compound, space group, case, theory, remark, result
LaBiO₃, #148, 300 K, r2SCAN, -, a-axis lattice thermal conductivity 2.2 W/mK; κ_lat (b axis) 2.2 W/mK; lattice thermal conductivity along [001] 2.0 W/mK
Cs₂LiPO₄, #36, -, r2SCAN, signs depend on the cell's orientation, Pockels coefficient r33 2.48 pm/V; Pockels coefficient r13 -2.36 pm/V; Pockels coefficient r51 -2.12 pm/V; Pockels coefficient r42 0.47 pm/V; Pockels coefficient r23 0.16 pm/V
MgNiPtO₄, #74, -, r2SCAN+U, -, energy above the convex hull 4 meV/atom; calculated density 7.33 g/cm³; ΔH_f (incl. SOC) -1.564 eV atom⁻¹
BiAlO₃, #26, 300 K, r2SCAN, -, heat-carrier mean free path (median) 24 nm; median v_g (heat carriers) 2.8 km/s; τ_median of heat-conducting phonons 8.3 ps
ZnMoN₂, #186, p-type conduction, r2SCAN+SOC, "The undoped crystal's own electrons and holes change the coefficient by 10 μV/K or more up to 10¹⁹ per cm³ at 300 K, up to 10²⁰ at 600 K and up to 10²⁰ at 900 K, and the second set's often at heavier doping and lower temperature too. Those values, of which some even have their sign reversed, hang on the gap, and on giving electrons and holes the same relaxation time. r2SCAN usually makes a gap too narrow. HSE06 gives these bands a gap of 0.53 eV", Seebeck coefficient at 600 K and a carrier concentration of 1e+18 cm⁻³ -93 uV/K; Seebeck coefficient at 600 K and a carrier concentration of 1e+19 cm⁻³ -60 uV/K; Seebeck coefficient at 600 K and a carrier concentration of 1e+20 cm⁻³ 108 uV/K
AuRhS₂, #15, -, r2SCAN, -, mean Au on-site force constant 104 N/m; mean Rh on-site force constant 284 N/m; mean S on-site force constant 204 N/m
Zn3P2S8, P-4n2, at 300 K, r2SCAN, -, a-axis lattice thermal conductivity 3.8 W/mK; κ_lat (b axis) 3.8 W/mK; lattice thermal conductivity along [001] 5.6 W/mK
Be₂SnSiAs₄, #82, -, r2SCAN+SOC, "The undoped crystal's own electrons and holes change the coefficient by 10 μV/K or more up to 10¹⁸ per cm³ at 900 K, and the second set's often at heavier doping and lower temperature too. Those values hang on the gap, and on giving electrons and holes the same relaxation time. r2SCAN usually makes a gap too narrow. HSE06 gives these bands a gap of 1.20 eV", "Seebeck coefficient S (undoped, DOS scattering, 600 K) -132 uV/K; Seebeck coefficient S (undoped, DOS scattering, 900 K) -134 uV/K"